Computed values

| compound | functional | remark | result |
|---|---|---|---|
| BaSnF6(01-12)/Lu2O3(110) stack | r2SCAN+rVV10 | - | work of separation W_sep 1.66 J/m²; shortest interatomic distance across the interface 1.96 Å; interfacial dipole shift 1.09 eV |
| Cu(110)/CsCl(110) stack | r2SCAN+rVV10 | this method failed a lab check: work of separation | work of separation W_sep 0.460 J/m² |